Q: What does ωB97M-V//r2SCAN+rVV10 give for the etch step (*Si)SiF3 + F2(g) → *SiF + SiF4(g) (F2 breaking the last Si-Si back bond; once the site has reacted with 2 F2; Ge in place of one of the site's Si neighbours) on Si(100)-(2×1) slab fully F-capped at the dimers, one F per dimer atom (in-plane supercell area: 1.18 nm2) (remark: not checked against measurements)?
A: The ΔE (separated reactants → separated products) is -7.60 eV.

Q: What does HSE06-D3(BJ)//r2SCAN+rVV10 give for the reaction TiCl4 → TiCl3* + Cl* on amorphous TiO2 with 4.1×10¹⁴ OH/cm² (1.46 nm² periodic slab model) (remark: not checked against measurements; one patch of a glass that a learned potential made)?
A: The reaction energy to the adsorbed products, relative to the separated reactants is -1.28 eV.

Q: What does RPBE//rev-vdW-DF2 give for the reaction NH3* → NH2* + H* on Al-terminated Al3Ta(110) (remark: not checked against measurements)?
A: The reaction energy relative to isolated adsorbed species, without coadsorbate interactions is -0.15 eV.

Task: estimate the HSE06-D3(BJ)//r2SCAN+rVV10 result for the reaction OH* + OctPO3H2 → C8H18O3P* + H2O (OctPO3H2 = octylphosphonic acid) on amorphous Al2O3 with 7.2×10¹⁴ OH/cm² (2.22 nm² periodic slab model) (remark: not checked against measurements; one patch of a glass that a learned potential made; the path is probably at a poor site; the slab has a lower form).
Answer: reaction energy from the separated reactants to the separated products, with the surface annealed -1.58 eV

Task: estimate the r2SCAN+rVV10//rev-vdW-DF2 result for the reaction SiHCl* → SiCl* + H* on Si-terminated PtSi(011) (axes b < a < c) (remark: not checked against measurements).
Answer: reaction energy relative to isolated adsorbed species, without coadsorbate interactions -0.59 eV

Q: What does RPBE//rev-vdW-DF2 give for CH2NCCH(ads) → CHCNCH(ads) + H(ads) on CoAl(110) with mixed Al/Co termination (remark: not checked against measurements)?
A: The reaction energy relative to isolated adsorbed species, without coadsorbate interactions is -0.49 eV.

Q: What does optB88-vdW//rev-vdW-DF2 give for the surface reaction SiI3N(C(CH3)(NCH3))(CH3)(ads) → SiI2N(C(CH3)(NCH3))(CH3)(ads) + I(ads) on NiSi2(111) with Si termination (remark: not checked against measurements; a lower, chelated state may have been missed)?
A: The reaction energy relative to isolated adsorbed species, without coadsorbate interactions is -1.55 eV.

Task: estimate the optB88-vdW//rev-vdW-DF2 result for dissociation of adsorbed CH3CCH into CH2CCH* and H* on Si-terminated TaSi2(10-12) (remark: not checked against measurements; the surface itself rearranges).
Answer: reaction energy relative to isolated adsorbed species, without coadsorbate interactions 0.19 eV

Q: What does r2SCAN+rVV10 give for the reaction [C2H3O2]* + Mo(PhEt)2 → [C2H3O2]Mo(PhEt)* + PhEt (Mo(PhEt)2 = bis(ethylbenzene)molybdenum) at a full inhibitor layer of acetic acid (bound by AcOH + NH2* → C2H3O2* + NH3; 4.3 per nm²) on amorphous Si3N4 with surface densities of 4.3 NH2 and 4.3 NH per nm² (1.16 nm² periodic slab model) (remark: not checked against measurements; its edge-sharing tetrahedra may be unusually reactive; one patch of a glass that a learned potential made; the slab has a lower form)?
A: The reaction energy to the adsorbed products, relative to the separated reactants is 0.78 eV and the reaction energy between isolated reactants and isolated products is 0.30 eV.

Q: What does r2SCAN+rVV10//rev-vdW-DF2 give for scission of surface-bound CHCC into surface-bound CHC and a carbon adatom on Ir(211) (remark: not checked against measurements)?
A: The reaction energy relative to isolated adsorbed species, without coadsorbate interactions is -0.83 eV.

Q: What does optB88-vdW//rev-vdW-DF2 give for the reaction Mo(NH3)Cl4* → Mo(NH2)Cl4* + H* on Mo/N-terminated β-Mo2N(001) (remark: this method puts whole depositions too far uphill)?
A: The reaction energy relative to isolated adsorbed species, without coadsorbate interactions is -0.13 eV.

Task: estimate the rev-vdW-DF2 result for *CH2C(C)NCHC → *CHC(C)NCHC + *H over Ni(111) (remark: not checked against measurements).
Answer: reaction energy relative to isolated adsorbed species, without coadsorbate interactions 0.08 eV

Q: What does r2SCAN+rVV10//rev-vdW-DF2 give for the reaction Al(Me-amd)Cl2* → AlCl2* + Me-amd* on Al-terminated θ-CuAl2(001) (Me-amd: N,N'-dimethylacetamidinate) (remark: this method puts whole depositions too far uphill)?
A: The reaction energy relative to isolated adsorbed species, without coadsorbate interactions is 0.29 eV.

Task: estimate the rev-vdW-DF2 on r2SCAN+rVV10 geometries result for the reaction Si-O + H2 → Si-H + H-O of one molecule with one Si-O bond in phosphosilicate glass with one P to eight Si (modelled as Si32P4O74) (mean over 3 typical bonds) (remark: the same calculation in r2SCAN+rVV10 missed its lab check on reaction energies; the glass is a bond-switching model).
Answer: energy of reaction from the separated gas molecule and glass, negative when energetically favored 1.21 eV

Task: estimate the optB88-vdW//rev-vdW-DF2 result for cyclo[CH2CH2CH2CH2CH2CH2CH2CH]* → cyclo[CH2CH2CH2CH2CH2CH2CHCH]* + H* on Cu(111) (remark: not checked against measurements).
Answer: reaction energy relative to isolated adsorbed species, without coadsorbate interactions -0.21 eV

Task: estimate the rev-vdW-DF2 on r2SCAN+rVV10 geometries result for the reaction Si-N + H2O → Si-OH + H-N of one molecule with one Si-N bond in a-Si2N2O (one representative 1.75 Å bond, attacked Si coordinated by 1 O and 3 N, leaving N by 3 Si at 87° and 134° to that bond) (remark: the same calculation in r2SCAN+rVV10 missed its lab check on reaction energies; a learned potential made the glass; other bonds change too; the attacked bond doesn't fully break).
Answer: energy of reaction from the separated gas molecule and glass, negative when energetically favored 0.60 eV

Task: estimate the r2SCAN+rVV10//rev-vdW-DF2 result for SiFI(ads) → SiI(ads) + F(ads) on CoSi(100) with mixed Co/Si termination (remark: not checked against measurements; the slab's lower magnetic state isn't used).
Answer: reaction energy relative to isolated adsorbed species, without coadsorbate interactions 0.22 eV

Task: estimate the optB88-vdW//r2SCAN+rVV10 result for the reaction Ru(tmm)(CO)3 → Ru(tmm)(CO)2* + CO* (Ru(tmm)(CO)3 = tricarbonyl(trimethylenemethane)ruthenium) at a full inhibitor layer of (dimethylamino)trimethylsilane (bound by SiMe3(NMe2) → SiC3H9* + C2H6N*; 1.3 per nm²) on bare C54 TiSi2(001) surface (1.57 nm² periodic slab model) (remark: not checked against measurements; the inhibitors move aside, over an unknown barrier; the slab has a lower form).
Answer: reaction energy to the adsorbed products, relative to the separated reactants -0.99 eV

Q: What does optB88-vdW//rev-vdW-DF2 give for the reaction Ru(CH2CHCH2)2(cod)* → Ru(CH2CHCH2)2* + cod* on Ru(0001) (cod: 1,5-cyclooctadiene) (remark: this method puts whole depositions too far uphill)?
A: The reaction energy relative to isolated adsorbed species, without coadsorbate interactions is -2.05 eV.

Task: estimate the RPBE//r2SCAN+rVV10 result for the reaction InMe3 → InMe2* + Me* (dissociative adsorption) on clean Mo(110) (1.12 nm² simulation cell) (remark: not checked against measurements).
Answer: product energy referenced to the separated reactants, at the energetically preferred site found -1.52 eV

Task: estimate the r2SCAN+rVV10//rev-vdW-DF2 result for CHCHNH(ads) → CHCHN(ads) + H(ads) on NiAl(110) with mixed Al/Ni termination (remark: not checked against measurements).
Answer: reaction energy relative to isolated adsorbed species, without coadsorbate interactions 0.04 eV

Q: What does RPBE//rev-vdW-DF2 give for SiH3I* dissociation to SiH3* + I* on Si-terminated RhSi(011), a MnP-type structure indexed with b < a < c (remark: not checked against measurements; a pose with a barely broken bond is lower)?
A: The reaction energy relative to isolated adsorbed species, without coadsorbate interactions is -0.79 eV.

Task: estimate the RPBE//rev-vdW-DF2 result for Ni/Si-terminated NiSi(111): SiCl3OC(CH3)(CHC(CH3)(O))* -> acac* + SiCl3* (acac: acetylacetonate) (remark: not checked against measurements; a lower, chelated state may have been missed).
Answer: reaction energy relative to isolated adsorbed species, without coadsorbate interactions -0.89 eV

Task: estimate the rev-vdW-DF2 result for *CH3CH(CH2)OH → *CH3CH(CH)OH + *H over Rh(111) (remark: not checked against measurements).
Answer: reaction energy relative to isolated adsorbed species, without coadsorbate interactions -0.20 eV